r2SCAN+rVV10 predicts that a LaAsTe(101) slab (space group Pnma) (terminated by LaTe over Te, from the bulk band edges) has an ionization potential of 4.09 eV.
HSE06 gives an arsenopyrite-type RuSbS(100) slab (terminated by Sb over Ru, from the bulk band edges) an ionization potential of 5.21 eV.
HSE06 gives a Ba₂SnS₃F₂(111) slab (space group Pnma) (terminated by a half layer of S over a half layer of S, a half layer of Sn, a half layer of S and Sn, from the bulk band edges) an ionization potential of 6.62 eV.
HSE06 gives a Sr₂YGaTe₅(010) slab (space group Cmc2₁) (terminated by YTe over Te, from the bulk band edges) an ionization potential of 5.38 eV.